First-principles data

PET-OMAD-S (machine-learned potential) run on chalcopyrite CuGaTe2 finished: volume per atom = 26.9 Å^3/atom
PET-OMat-S (machine-learned potential) run on SrPdAg4 (P-6m2) finished: volume per atom = 21.5 Å^3/atom